First-principles data

We ran DFT-r2SCAN on MgGeP2 (magnesium germanium diphosphide) (I-42d) and found that its elastic shear modulus is 35 GPa and its elastic modulus (E) is 90 GPa.
We ran r2SCAN+rVV10 on Im-3m Li(111) on P63/mmc Pr(0001) and found that its ideal work of separation is 1.21 J/m^2, its shortest nearest-neighbour distance across the interface is 3.10 Å and its contact potential across the interface is -0.435 eV.
When Ti3AlC2 (P63/mmc) is measured, the bulk modulus is 165 GPa (sound velocities). When Ti3AlC2 (P63/mmc) is calculated with r2SCAN+rVV10, the bulk modulus B is 171 GPa.
When the MgI2 (0001) [P-3m1]/SrZn2As2 (0001) [P-3m1] interface, lattice match 2 is calculated with r2SCAN+rVV10, the ideal work of separation is 0.238 J/m^2, the shortest nearest-neighbour distance across the interface is 3.42 Å and the interface dipole Δ is -0.387 eV.
We ran r2SCAN+rVV10 on the Sb2Te (0001) [P-3m1]/ZnS (0001)A [P6_3mc] [4H polytype] interface and found that its shortest nearest-neighbour distance across the interface is 2.44 Å and its interface dipole Δ is -0.416 eV.
We ran r2SCAN+rVV10 on the TaMoN (001) [P4/nmm]/ErNiSb (100) [F-43m] interface (remark: this method failed a lab check: work of separation) and found that its ideal work of separation is 1.74 J/m^2.
We ran r2SCAN+rVV10 with HSE06 band edges on an InOCl/SnS2 heterobilayer and found that its conduction band offset of InOCl with respect to SnS2 is 0.472 eV.
When Im-3m W(110) on I4mm Pb2ZrTiO6(110) [perovskite (100)] is calculated with r2SCAN+rVV10 with HSE06 band edges (remark: this method failed a lab check: a barrier's change between two metals on one substrate), the hole injection barrier is 3.02 eV.
When the SrMg (110) [Pm-3m]/AlWO4 (20-1) [C2/m] interface is calculated with r2SCAN+rVV10 (remark: this method failed a lab check: work of separation), the ideal work of separation is 2.25 J/m^2.
We ran DFT-r2SCAN on Ti2Se (P6_3/mmc) and found that its first-step mass gain due to Mg uptake is 4.0 %.
When R-3m Ti5Al2C3(0001) on Pm-3m ErMg(111) is calculated with r2SCAN+rVV10, the ideal work of separation is 3.04 J/m^2, the shortest nearest-neighbour distance across the interface is 2.86 Å and the contact potential across the interface is 1.52 eV.
When the Hf (10-10) [P6_3/mmc]/CoGa3 (100) [P4_2/mnm] interface is calculated with r2SCAN+rVV10, the ideal work of separation is 3.60 J/m^2, the shortest nearest-neighbour distance across the interface is 2.42 Å and the contact potential across the interface is -0.512 eV.
We ran r2SCAN+rVV10 with HSE06 band edges on I4/mmm Ba2PbO4(001) on P-3m1 Ge2Sb2Te5(0001) and found that its valence band offset of Ba2PbO4 with respect to Ge2Sb2Te5 is -1.85 eV and its conduction band offset of Ba2PbO4 with respect to Ge2Sb2Te5 is 0.231 eV.
When PtTi on amorphous Al2O3 is calculated with DFT-r2SCAN (remark: a learned potential made the glass; this method failed a lab check: effective work function on HfO₂), the effective gate work function φm,eff is 3.98 eV.
We ran DFT-r2SCAN on the (102) surface of La3AlGe (Pmc21) and found that its γ_surf is 0.9 J/m^2.
When the La2O3 (01-11) [P-3m1]/Sc2S3 (001) [Fddd] interface is calculated with r2SCAN+rVV10, the ideal work of separation is 1.14 J/m^2, the shortest nearest-neighbour distance across the interface is 1.90 Å and the interface dipole Δ is -1.29 eV.
We ran r2SCAN+rVV10 with HSE06 band edges on CaAgP (10-10) [P-62m] covered by CdSe (10-10) [P6_3mc] and found that its valence band offset of CdSe with respect to CaAgP is -2.22 eV and its conduction band offset of CdSe with respect to CaAgP is -0.909 eV.
When Ti(0001) on TiAl-ended Ti3AlC(001) (antiperovskite structure) is calculated with r2SCAN+rVV10, the ideal work of separation is 3.43 J/m^2, the min(W_sep, 2γ_metal) is 3.43 J/m^2, the equilibrium wetting angle θeq is 64.7 degrees and the interfacial separation is 2.07 Å.
We ran r2SCAN+rVV10 on the BaSrTi2O6 (100) [I4mm] [perovskite (110)]/CsS (011) [Immm] interface and found that its ideal work of separation is 0.306 J/m^2, its shortest nearest-neighbour distance across the interface is 2.97 Å and its interface dipole Δ is 0.956 eV.
When the MgTa2O6 (100) [P4_2/mnm]/Ag3PS4 (100) [Pmn2_1] interface is calculated with r2SCAN+rVV10, the ideal work of separation is 0.449 J/m^2, the shortest nearest-neighbour distance across the interface is 2.38 Å and the interface dipole Δ is 0.384 eV.
When the Ru (0001) [P6_3/mmc]/RbHoS2 (0001) [R-3m] interface is calculated with r2SCAN+rVV10 (remark: this method failed a lab check: work of separation), the ideal work of separation is 0.434 J/m^2.
When the Ta2Si (112) [I4/mcm]/Sb2Te3 (0001) [R-3m] interface is calculated with r2SCAN+rVV10, the shortest nearest-neighbour distance across the interface is 2.72 Å and the interface dipole Δ is -0.952 eV.
We ran r2SCAN+rVV10 on the Pt2B (0001) [P6_3/mmc]/HfZrO4 (102) [P2_1] [ferroelectric hafnia (210)] interface and found that its shortest nearest-neighbour distance across the interface is 2.04 Å and its interface dipole Δ is 0.910 eV.
We ran r2SCAN+rVV10 on the Nb3Te (110) [Pm-3n]/K (110) [Im-3m] interface and found that its ideal work of separation is 1.03 J/m^2, its shortest nearest-neighbour distance across the interface is 3.62 Å and its contact potential across the interface is 1.21 eV.
We ran r2SCAN+rVV10 with HSE06 band edges on RuAl (111) [Pm-3m] on top of HfS2 (0001) [P-3m1] (remark: this method failed a lab check: a barrier's change between two metals on one substrate) and found that its electron injection barrier is 0.254 eV and its hole injection barrier is 1.59 eV.
When P63mc ZnO(10-10) on I-42d ZnCN2(110) is calculated with r2SCAN+rVV10 with HSE06 band edges, the valence band offset of ZnO with respect to ZnCN2 is -0.268 eV and the conduction band offset of ZnO with respect to ZnCN2 is -2.67 eV.
We ran r2SCAN+rVV10 with HSE06 band edges on BaZrO3 (110) [Pm-3m] covered by BiScO3 (010) [Cc] and found that its valence band offset of BiScO3 with respect to BaZrO3 is 0.541 eV and its conduction band offset of BiScO3 with respect to BaZrO3 is -0.553 eV.
We ran r2SCAN+rVV10 on the Ag (110) [Fm-3m]/SrZrN2 (10-14) [R-3m] interface (remark: this method failed a lab check: work of separation) and found that its ideal work of separation is 1.04 J/m^2.
We ran r2SCAN+rVV10 with HSE06 band edges on R-3m TlErS2(0001) on P-3m1 BaMg2As2(0001) (remark: 4f levels left out) and found that its valence band offset of TlErS2 with respect to BaMg2As2 is 0.00104 eV and its conduction band offset of TlErS2 with respect to BaMg2As2 is 0.240 eV.
When the Pb (110)/1L-MoTe2 junction is calculated with r2SCAN+rVV10, the work per unit area to rigidly separate the interface is 0.447 J/m^2, the interfacial spacing is 3.20 Å, the WF of the contact is 3.77 eV and the vacuum-level shift ΔE_vac upon sheet adsorption is 0.335 eV.
We ran r2SCAN+rVV10 on F-43m GaAs(110) on Fm-3m CeO2(110) and found that its ideal work of separation is 1.31 J/m^2, its shortest nearest-neighbour distance across the interface is 1.89 Å and its interface dipole Δ is 1.62 eV.
When the In0.0625Al0.9375As0.5625Sb0.4375–InP heterointerface on InP(001) is calculated with HSE06 with spin–orbit coupling, the conduction band offset of InP with respect to In0.0625Al0.9375As0.5625Sb0.4375 is -0.613 eV, the valence band offset of In0.0625Al0.9375As0.5625Sb0.4375 with respect to InP is 0.464 eV, the calculated band gap of In0.0625Al0.9375As0.5625Sb0.4375 is 1.53 eV and the calculated band gap of InP is 1.38 eV.